{"formula": "Li₂NiFe", "sg": "P4mm", "xc": "DFT (r2SCAN)", "magnetization M [μ_B/atom]": 0.78}